First-principles data

According to DFT (r2SCAN), CuPd$_7$S$_8$ in P2/m, No. 10 (remark: −0.44 eV and +0.17 eV on other faces) has an E$_{ads}$(H) − E$_{ads}$(S) (r2SCAN) of -0.19 eV.